DFT results

- H–Si(100)(2×1) with one Si–H bond per dimer atom, Cl atom (bonded to Zr; one of 4 alike) of intact adsorbed ZrCl4, at a coverage of 0.85/nm²: HSE06 ΔSCF on r2SCAN+rVV10 geometries (remark: its lab check passed, but had no case like this) core-level Cl 2p3/2 binding energy (from the vacuum level of the adsorbate-free surface, calibrated to one measured line) 204.26 eV
- amorphous indium gallium zinc oxide with an atomic ratio of In:Ga:Zn = 1:2:1, O atom (bonded to 1 In and 2 Ga; 3.64 Å from the defect) at interstitial H (charge -1; as a hydroxyl; nearest metals Ga at 2.4 Å, In at 2.5 Å, Ga at 2.8 Å, Ga at 2.9 Å and In at 3.0 Å): r2SCAN meta-GGA (remark: not checked against measurements; a learned potential made the glass; it may ionize in a larger cell; metals trap two of the electrons, and in HSE06 such forms are almost never as stable as charge +1; includes a lasting rearrangement of the glass; without the cell's charged background, about 0.2 eV higher per unit of positive charge; with the core hole its sign may differ) initial-state O 1s binding-energy shift (relative to its element's mean in the defect-free film) 0.15 eV, initial-state O 1s binding-energy shift (relative to the same atom without the defect) 0.14 eV